First-principles data

When a shorted ferroelectric capacitor with P4mm BaTiO$_{3}$(001) meeting the terminal Ni plane of NiAl(001) at both interfaces (16 cation planes thick, ending in TiO2 below and BaO above, CsCl-type NiAl strained to fit the film, abrupt single-domain model, polarized toward the top interface, reached by spontaneous reversal from the opposite polarity, at the interface that the polarization points away from) is calculated with r²SCAN+rVV10 (remark: not checked against measurements), the interface distance d from the film's terminal cations to the electrode's first atomic layer is 2.01 Å, the first-layer buckling of the electrode is 0.00 Å, the electrode Bader charge (half nearest the interface) is 1.88 e/nm², the average Bader charge of the film's outermost O atoms is -1.22 e and the furthest extent of the film's oxygen beyond its last cation layer towards the electrode is 0.12 Å.

When WZ Al$_{0.67}$Sc$_{0.33}$N(0001) between (0001)-oriented zirconium plates with no voltage across them (8 cation planes thick, ordered alloy with zigzag chains of the rarer cation, hcp Zr strained to fit the film, single domain, at the interface that the polarization points toward) is calculated with r²SCAN+rVV10 (remark: not checked against measurements; an interface reacted), the interface distance d from the film's terminal cations to the electrode's first atomic layer is 2.38 Å, the first-layer buckling of the electrode is 0.18 Å, the electrode Bader charge (half nearest the interface) is 9.95 e/nm², the average Bader charge of the film's outermost N atoms is -2.15 e and the furthest extent of the film's nitrogen beyond its last cation layer towards the electrode is 3.71 Å.

We ran r²SCAN+rVV10 on a wurtzite AlN(0001) capacitor with short-circuited Ni(110) electrodes (8 cation planes thick, fcc Ni strained to fit the film, abrupt single-domain model, at the interface that the polarization points away from) (remark: not checked against measurements) and found that its interface distance d from the film's terminal cations to the electrode's first atomic layer is 2.31 Å, its first-layer buckling of the electrode is 0.22 Å, its electrode Bader charge (half nearest the interface) is 3.08 e/nm², its mean magnetic moment in the electrode's first plane is 0.83 μB, its average Bader charge of the film's outermost N atoms is -2.10 e and its furthest extent of the film's nitrogen beyond its last cation layer towards the electrode is 0.64 Å.

When a SrRuO$_{3}$/t-BaTiO$_{3}$ (P4mm)/SrRuO$_{3}$ (001) junction with SrO-terminated electrodes at zero bias (short circuit) (21 cation planes thick, ending in TiO2, cubic perovskite SrRuO3 strained to fit the film, abrupt single-domain model, at the interface that the polarization points toward) is calculated with r²SCAN+rVV10 (remark: not checked against measurements), the interface distance d from the film's terminal cations to the electrode's first atomic layer is 1.88 Å, the first-layer buckling of the electrode is 0.09 Å, the electrode Bader charge (half nearest the interface) is 0.87 e/nm², the average Bader charge of the film's outermost O atoms is -1.31 e and the furthest extent of the film's oxygen beyond its last cation layer towards the electrode is -0.06 Å.

When the short-circuited TaN(111)/wz-Al$_{0.75}$Y$_{0.25}$N(0001)/TaN(111) heterostructure with each electrode terminated by its N plane (abrupt single-domain model, film of 8 cation layers, zigzag-chain ordering of the minority cation, NaCl-type TaN coherently strained to the film, at the interface where P points from the film into the electrode) is calculated with r²SCAN+rVV10 (remark: not checked against measurements; the electrode is strained by up to 7.8%; an electrode reconstructed), the interface distance d from the film's terminal cations to the electrode's first atomic layer is 1.99 Å, the first-layer buckling of the electrode is 0.30 Å, the electrode Bader charge (half nearest the interface) is -4.54 e/nm², the average Bader charge of the film's outermost N atoms is -2.27 e and the furthest extent of the film's nitrogen beyond its last cation layer towards the electrode is -0.41 Å.

When a wurtzite AlN(0001) thin film sandwiched between NiSi$_{2}$(110) electrodes under short-circuit conditions (8 cation planes thick, fluorite-type NiSi2 strained to fit the film, abrupt single-domain model, at the interface that the polarization points toward) is calculated with r²SCAN+rVV10 (remark: not checked against measurements; an electrode reconstructed), the interface distance d from the film's terminal cations to the electrode's first atomic layer is 2.41 Å, the first-layer buckling of the electrode is 0.14 Å, the electrode Bader charge (half nearest the interface) is -5.75 e/nm², the average Bader charge of the film's outermost N atoms is -2.39 e and the furthest extent of the film's nitrogen beyond its last cation layer towards the electrode is -0.54 Å.

We ran r²SCAN+rVV10 on a shorted FeCAP made of (001)-oriented Pca21 Hf$_{0.5}$Zr$_{0.5}$O$_{2}$ and Mo(110) electrodes (8 cation planes thick, ordered alloy, bcc Mo strained to fit the film, abrupt single-domain model, polarization counted from cubic fluorite, with 1/2 O added for each outermost cation at its top interface, polarized toward the top interface, at the interface that the polarization points away from) (remark: not checked against measurements) and found that its interface distance d from the film's terminal cations to the electrode's first atomic layer is 2.79 Å, its first-layer buckling of the electrode is 0.26 Å, its electrode Bader charge (half nearest the interface) is 3.06 e/nm², its average Bader charge of the film's outermost O atoms is -1.25 e and its furthest extent of the film's oxygen beyond its last cation layer towards the electrode is 1.48 Å.

When a shorted capacitor of tetragonal (P4mm) PbZr0.5Ti0.5O3 (001) between SrO-ended SrIrO3(001) electrodes (17 cation planes thick, ending in (Zr,Ti)O2, ordered alloy, cubic perovskite SrIrO3 strained to fit the film, abrupt single-domain model, at the interface that the polarization points away from) is calculated with r²SCAN+rVV10 (remark: not checked against measurements), the interface distance d from the film's terminal cations to the electrode's first atomic layer is 2.12 Å, the first-layer buckling of the electrode is 0.31 Å, the electrode Bader charge (half nearest the interface) is 2.30 e/nm², the average Bader charge of the film's outermost O atoms is -1.33 e and the furthest extent of the film's oxygen beyond its last cation layer towards the electrode is 0.31 Å.

We ran r²SCAN+rVV10 on a shorted capacitor of polar (Pca21) HfO2 (001) between Mo(110) electrodes (6 cation planes thick, bcc Mo strained to fit the film, abrupt single-domain model, polarization counted from cubic fluorite, at the interface that the polarization points toward) (remark: not checked against measurements) and found that its interface distance d from the film's terminal cations to the electrode's first atomic layer is 2.57 Å, its first-layer buckling of the electrode is 0.39 Å, its electrode Bader charge (half nearest the interface) is -0.27 e/nm², its average Bader charge of the film's outermost O atoms is -1.26 e and its furthest extent of the film's oxygen beyond its last cation layer towards the electrode is 0.85 Å.

When a shorted capacitor of monoclinic (P21/c) Hf0.5Zr0.5O2 (001) between Ti-ended TiN(111) electrodes (8 cation planes thick, ordered alloy, clamped to the polar phase's lattice, twofold axis a along the polar phase's long axis, rock-salt TiN strained to fit the film, abrupt single-domain model, at the wider of its two interfaces) is calculated with r²SCAN+rVV10 (remark: not checked against measurements; the film reconstructed here), the interface distance d from the film's terminal cations to the electrode's first atomic layer is 2.70 Å, the first-layer buckling of the electrode is 0.19 Å, the electrode Bader charge (half nearest the interface) is 6.12 e/nm², the average Bader charge of the film's outermost O atoms is -1.41 e and the furthest extent of the film's oxygen beyond its last cation layer towards the electrode is 1.68 Å.

When the short-circuited NbN(111)/wz-ZnO(0001)/NbN(111) heterostructure with each electrode terminated by its N plane (8 cation planes thick, rock-salt NbN strained to fit the film, abrupt single-domain model, at the interface that the polarization points toward) is calculated with r²SCAN+rVV10 (remark: not checked against measurements; an electrode reconstructed), the interface distance d from the film's terminal cations to the electrode's first atomic layer is 1.99 Å, the first-layer buckling of the electrode is 0.00 Å, the electrode Bader charge (half nearest the interface) is -1.98 e/nm², the average Bader charge of the film's outermost O atoms is -1.26 e and the furthest extent of the film's oxygen beyond its last cation layer towards the electrode is -0.65 Å.

When a shorted capacitor of wurtzite Al0.67Sc0.33N (0001) on Ti-ended TiN(111) and under Al(111) (8 cation planes thick, ordered alloy with zigzag chains of the rarer cation, rock-salt TiN and fcc Al strained to fit the film, abrupt single-domain model, polarized away from the top interface, at the interface that the polarization points away from) is calculated with r²SCAN+rVV10 (remark: not checked against measurements; the bottom electrode is strained by up to 5.6%; an electrode reconstructed), the interface distance d from the film's terminal cations to the electrode's first atomic layer is 2.59 Å, the first-layer buckling of the electrode is 0.85 Å, the electrode Bader charge (half nearest the interface) is 5.89 e/nm², the average Bader charge of the film's outermost N atoms is -2.28 e and the furthest extent of the film's nitrogen beyond its last cation layer towards the electrode is 0.58 Å.

We ran r²SCAN+rVV10 on a shorted capacitor of wurtzite Al0.67Sc0.33N (0001) on Ti-ended TiN(111) and under Ru(0001) (8 cation planes thick, ordered alloy with zigzag chains of the rarer cation, rock-salt TiN and hcp Ru strained to fit the film, abrupt single-domain model, polarized toward the top interface, at the interface that the polarization points toward) (remark: not checked against measurements; the bottom electrode is strained by up to 5.6%) and found that its interface distance d from the film's terminal cations to the electrode's first atomic layer is 2.39 Å, its first-layer buckling of the electrode is 0.28 Å, its electrode Bader charge (half nearest the interface) is -4.31 e/nm², its average Bader charge of the film's outermost N atoms is -2.19 e and its furthest extent of the film's nitrogen beyond its last cation layer towards the electrode is -0.43 Å.

We ran r²SCAN+rVV10 on a shorted FeCAP made of (001)-oriented Pca21 Hf$_{0.5}$Zr$_{0.5}$O$_{2}$ and W(110) electrodes (8 cation planes thick, ordered alloy, bcc W strained to fit the film, abrupt single-domain model, polarization counted from cubic fluorite, with 1/2 O added for each outermost cation at its top interface, polarized toward the top interface, at the interface that the polarization points toward) (remark: not checked against measurements) and found that its interface distance d from the film's terminal cations to the electrode's first atomic layer is 2.68 Å, its first-layer buckling of the electrode is 0.30 Å, its electrode Bader charge (half nearest the interface) is 3.88 e/nm², its average Bader charge of the film's outermost O atoms is -1.26 e and its furthest extent of the film's oxygen beyond its last cation layer towards the electrode is 1.33 Å.

When FE ZrO$_{2}$(111) (Pca2_1) between (111)-oriented rhodium plates with no voltage across them (6 cation planes thick, fcc Rh strained to fit the film, abrupt single-domain model, polarization counted from cubic fluorite, at the interface that the polarization points away from) is calculated with r²SCAN+rVV10 (remark: not checked against measurements), the interface distance d from the film's terminal cations to the electrode's first atomic layer is 2.88 Å, the first-layer buckling of the electrode is 0.15 Å, the electrode Bader charge (half nearest the interface) is 0.98 e/nm², the average Bader charge of the film's outermost O atoms is -1.23 e and the furthest extent of the film's oxygen beyond its last cation layer towards the electrode is 0.99 Å.

When a shorted capacitor of polar (Pca21) ZrO2 (001) between O-ended RuO2(100) electrodes (8 cation planes thick, rutile RuO2 strained to fit the film, abrupt single-domain model, polarization counted from cubic fluorite, polarity named as it started, at the interface that the polarization points away from) is calculated with r²SCAN+rVV10 (remark: not checked against measurements; the film's middle turned into the tetragonal phase; an electrode reconstructed; the film reconstructed here), the interface distance d from the film's terminal cations to the electrode's first atomic layer is 1.68 Å, the first-layer buckling of the electrode is 0.37 Å, the electrode Bader charge (half nearest the interface) is -1.24 e/nm², the average Bader charge of the film's outermost O atoms is -1.13 e and the furthest extent of the film's oxygen beyond its last cation layer towards the electrode is 1.12 Å.

We ran r²SCAN+rVV10 on a wurtzite GaN(0001) capacitor with short-circuited Pt(111) electrodes (8 cation planes thick, fcc Pt strained to fit the film, abrupt single-domain model, at the interface that the polarization points away from) (remark: not checked against measurements) and found that its interface distance d from the film's terminal cations to the electrode's first atomic layer is 2.68 Å, its first-layer buckling of the electrode is 0.34 Å, its electrode Bader charge (half nearest the interface) is 1.56 e/nm², its average Bader charge of the film's outermost N atoms is -1.36 e and its furthest extent of the film's nitrogen beyond its last cation layer towards the electrode is 0.59 Å.

When a shorted capacitor of tetragonal (P4mm) BaTiO3 (001) between Ag(001) electrodes (16 cation planes thick, ending in TiO2 below and BaO above, fcc Ag strained to fit the film, abrupt single-domain model, polarized toward the top interface, reached by spontaneous reversal from the opposite polarity, at the interface that the polarization points toward) is calculated with r²SCAN+rVV10 (remark: not checked against measurements), the interface distance d from the film's terminal cations to the electrode's first atomic layer is 3.22 Å, the first-layer buckling of the electrode is 0.15 Å, the electrode Bader charge (half nearest the interface) is -1.40 e/nm², the average Bader charge of the film's outermost O atoms is -1.25 e and the furthest extent of the film's oxygen beyond its last cation layer towards the electrode is -0.14 Å.

When a shorted capacitor of tetragonal (P4mm) BaTiO3 (001) between Pt(001) electrodes (17 cation planes thick, ending in BaO, at -2% biaxial strain, fcc Pt strained to fit the film, abrupt single-domain model, at the interface that the polarization points toward) is calculated with r²SCAN+rVV10 (remark: not checked against measurements), the interface distance d from the film's terminal cations to the electrode's first atomic layer is 3.12 Å, the first-layer buckling of the electrode is 0.02 Å, the electrode Bader charge (half nearest the interface) is -2.20 e/nm², the average Bader charge of the film's outermost O atoms is -1.24 e and the furthest extent of the film's oxygen beyond its last cation layer towards the electrode is -0.28 Å.

When a wurtzite Al$_{0.75}$Sc$_{0.25}$N(0001) capacitor with short-circuited Cr(111) electrodes (8 cation planes thick, ordered alloy with zigzag chains of the rarer cation, bcc Cr strained to fit the film, abrupt single-domain model, at the interface that the polarization points toward) is calculated with r²SCAN+rVV10 (remark: not checked against measurements; the electrode is strained by up to 7.1%; an electrode reconstructed), the interface distance d from the film's terminal cations to the electrode's first atomic layer is 1.86 Å, the first-layer buckling of the electrode is 0.80 Å, the electrode Bader charge (half nearest the interface) is -3.51 e/nm², the average Bader charge of the film's outermost N atoms is -2.26 e and the furthest extent of the film's nitrogen beyond its last cation layer towards the electrode is -0.27 Å.

We ran r²SCAN+rVV10 on a short-circuited MoN(0001)/GaN(0001)/MoN(0001) capacitor with a wurtzite film and Mo-terminated electrodes (8 cation planes thick, NiAs-type MoN strained to fit the film, single domain, at the interface that the polarization points away from) (remark: not checked against measurements; an interface reacted) and found that its interface distance d from the film's terminal cations to the electrode's first atomic layer is 2.65 Å, its first-layer buckling of the electrode is 0.01 Å, its electrode Bader charge (half nearest the interface) is 4.64 e/nm², its average Bader charge of the film's outermost N atoms is -1.58 e and its furthest extent of the film's nitrogen beyond its last cation layer towards the electrode is 0.83 Å.

We ran r²SCAN+rVV10 on a zero-bias junction of FE Hf$_{0.5}$Zr$_{0.5}$O$_{2}$(001) (Pca2_1) with B-terminated TiB$_{2}$(0001) on both sides (8 cation planes thick, ordered alloy, AlB2-type TiB2 strained to fit the film, abrupt single-domain model, polarization counted from cubic fluorite, at the interface that the polarization points away from) (remark: not checked against measurements) and found that its interface distance d from the film's terminal cations to the electrode's first atomic layer is 2.58 Å, its first-layer buckling of the electrode is 0.29 Å, its electrode Bader charge (half nearest the interface) is 4.42 e/nm², its average Bader charge of the film's outermost O atoms is -1.49 e and its furthest extent of the film's oxygen beyond its last cation layer towards the electrode is 1.40 Å.

We ran r²SCAN+rVV10 on a wurtzite AlN(0001) thin film sandwiched between VN(001) electrodes under short-circuit conditions (8 cation planes thick, rock-salt VN strained to fit the film, abrupt single-domain model, at the interface that the polarization points toward) (remark: not checked against measurements; the electrode is strained by up to 7.3%; an electrode reconstructed) and found that its interface distance d from the film's terminal cations to the electrode's first atomic layer is 2.36 Å, its first-layer buckling of the electrode is 1.18 Å, its electrode Bader charge (half nearest the interface) is -2.19 e/nm², its average Bader charge of the film's outermost N atoms is -2.39 e and its furthest extent of the film's nitrogen beyond its last cation layer towards the electrode is -0.50 Å.

When a shorted capacitor of wurtzite Zn0.67Mg0.33O (0001) between Al(111) electrodes (8 cation planes thick, ordered alloy with zigzag chains of the rarer cation, fcc Al strained to fit the film, single domain, at the interface that the polarization points toward) is calculated with r²SCAN+rVV10 (remark: not checked against measurements; an electrode reconstructed; an interface reacted), the interface distance d from the film's terminal cations to the electrode's first atomic layer is 2.79 Å, the first-layer buckling of the electrode is 0.56 Å, the electrode Bader charge (half nearest the interface) is 11.81 e/nm², the average Bader charge of the film's outermost O atoms is -1.68 e and the furthest extent of the film's oxygen beyond its last cation layer towards the electrode is 2.02 Å.

When the short-circuited NbN(111)/wz-AlN(0001)/NbN(111) heterostructure with each electrode terminated by its Nb plane (8 cation planes thick, rock-salt NbN strained to fit the film, abrupt single-domain model, at the interface that the polarization points away from) is calculated with r²SCAN+rVV10 (remark: not checked against measurements; an electrode reconstructed), the interface distance d from the film's terminal cations to the electrode's first atomic layer is 2.66 Å, the first-layer buckling of the electrode is 0.00 Å, the electrode Bader charge (half nearest the interface) is 4.94 e/nm², the average Bader charge of the film's outermost N atoms is -2.23 e and the furthest extent of the film's nitrogen beyond its last cation layer towards the electrode is 0.54 Å.

We ran r²SCAN+rVV10 on a shorted capacitor of wurtzite Al0.67Sc0.33N (0001) between SrO-ended SrIrO3(001) electrodes (8 cation planes thick, ordered alloy with zigzag chains of the rarer cation, cubic perovskite SrIrO3 strained to fit the film, single domain, polarity named as it started, at the interface that the polarization points away from) (remark: not checked against measurements; the electrode is strained by up to 5.1%; the film didn't stay uniform, so its phase and any polarization are only the starting ones; an electrode reconstructed; an interface reacted; the film reconstructed here) and found that its interface distance d from the film's terminal cations to the electrode's first atomic layer is 2.72 Å, its first-layer buckling of the electrode is 0.63 Å, its electrode Bader charge (half nearest the interface) is -1.58 e/nm², its average Bader charge of the film's outermost N atoms is -1.72 e and its furthest extent of the film's nitrogen beyond its last cation layer towards the electrode is 0.55 Å.

When a zero-bias junction of FE HfO$_{2}$(001) (Pca2_1) with B-terminated TiB$_{2}$(0001) on both sides (8 cation planes thick, AlB2-type TiB2 strained to fit the film, abrupt single-domain model, polarization counted from cubic fluorite, at the interface that the polarization points toward) is calculated with r²SCAN+rVV10 (remark: not checked against measurements; the film reconstructed here), the interface distance d from the film's terminal cations to the electrode's first atomic layer is 2.17 Å, the first-layer buckling of the electrode is 0.45 Å, the electrode Bader charge (half nearest the interface) is -1.24 e/nm², the average Bader charge of the film's outermost O atoms is -1.37 e and the furthest extent of the film's oxygen beyond its last cation layer towards the electrode is 0.75 Å.

We ran r²SCAN+rVV10 on a SrIrO$_{3}$/t-BaTiO$_{3}$ (P4mm)/SrIrO$_{3}$ (001) junction with IrO$_{2}$-terminated electrodes at zero bias (short circuit) (17 cation planes thick, ending in BaO, cubic perovskite SrIrO3 strained to fit the film, abrupt single-domain model, at the interface that the polarization points away from) (remark: not checked against measurements) and found that its interface distance d from the film's terminal cations to the electrode's first atomic layer is 2.12 Å, its first-layer buckling of the electrode is 0.20 Å, its electrode Bader charge (half nearest the interface) is -1.13 e/nm², its average Bader charge of the film's outermost O atoms is -1.18 e and its furthest extent of the film's oxygen beyond its last cation layer towards the electrode is -0.01 Å.

We ran r²SCAN+rVV10 on a shorted capacitor of tetragonal (P4mm) KNbO3 (001) between V(001) electrodes (17 cation planes thick, ending in NbO2, bcc V strained to fit the film, abrupt single-domain model, at the interface that the polarization points away from) (remark: not checked against measurements; the electrode is strained by up to 5.8%) and found that its interface distance d from the film's terminal cations to the electrode's first atomic layer is 2.09 Å, its first-layer buckling of the electrode is 0.01 Å, its electrode Bader charge (half nearest the interface) is 3.57 e/nm², its average Bader charge of the film's outermost O atoms is -1.27 e and its furthest extent of the film's oxygen beyond its last cation layer towards the electrode is 0.12 Å.

We ran r²SCAN+rVV10 on a shorted capacitor of monoclinic (P21/c) HfO2 (001) between Ti-ended TiN(111) electrodes (8 cation planes thick, clamped to the polar phase's lattice, twofold axis a along the polar phase's long axis, rock-salt TiN strained to fit the film, abrupt single-domain model, at the wider of its two interfaces) (remark: not checked against measurements; the film reconstructed here) and found that its interface distance d from the film's terminal cations to the electrode's first atomic layer is 2.69 Å, its first-layer buckling of the electrode is 0.24 Å, its electrode Bader charge (half nearest the interface) is 6.26 e/nm², its average Bader charge of the film's outermost O atoms is -1.39 e and its furthest extent of the film's oxygen beyond its last cation layer towards the electrode is 1.68 Å.

We ran r²SCAN+rVV10 on a shorted capacitor of wurtzite Al0.67Sc0.33N (0001) between Hf(0001) electrodes (8 cation planes thick, ordered alloy with zigzag chains of the rarer cation, hcp Hf strained to fit the film, single domain, at the interface that the polarization points away from) (remark: not checked against measurements; an interface reacted) and found that its interface distance d from the film's terminal cations to the electrode's first atomic layer is 2.25 Å, its first-layer buckling of the electrode is 0.12 Å, its electrode Bader charge (half nearest the interface) is 12.91 e/nm², its average Bader charge of the film's outermost N atoms is -2.13 e and its furthest extent of the film's nitrogen beyond its last cation layer towards the electrode is 3.49 Å.

When a wurtzite Al$_{0.67}$Sc$_{0.33}$N(0001) capacitor with short-circuited Al(111) electrodes (8 cation planes thick, ordered alloy with zigzag chains of the rarer cation, fcc Al strained to fit the film, abrupt single-domain model, with 1/3 N removed for each outermost cation at its top interface, polarized away from the top interface, at the interface that the polarization points toward) is calculated with r²SCAN+rVV10 (remark: not checked against measurements), the interface distance d from the film's terminal cations to the electrode's first atomic layer is 2.69 Å, the first-layer buckling of the electrode is 0.07 Å, the electrode Bader charge (half nearest the interface) is -2.88 e/nm², the average Bader charge of the film's outermost N atoms is -2.24 e and the furthest extent of the film's nitrogen beyond its last cation layer towards the electrode is -0.52 Å.